Simulation summary

* low-density amorphous structure of InGaZnO$_{4}$ at 5.24 grams per cubic centimetre, In atom (bonded to 5 O; 3.72 Å from the defect) at an O vacancy holding two H (charge 0; as two H on metals; the missing O was bonded to 2 Ga and 1 Zn; nearest metals Ga at 1.7 Å, Ga at 1.9 Å, Zn at 3.4 Å, In at 3.9 Å and Ga at 4.1 Å): LAK on r2SCAN geometries (remark: such values missed their lab check, which had only other elements; a learned potential made the glass) quadrupole coupling constant C_Q of ¹¹⁵In 142 MHz